Computed values

Calculations on S (P41212) (at 4 GPa) with RPA@r²SCAN yield an enthalpy difference with respect to the P42/mnm structure of 58.24 meV per atom.

With rVV10, we obtain for CS2 (Pbcn) (at 1.5 GPa) an enthalpy difference with respect to the P42/mnm structure of -11.25 meV per atom.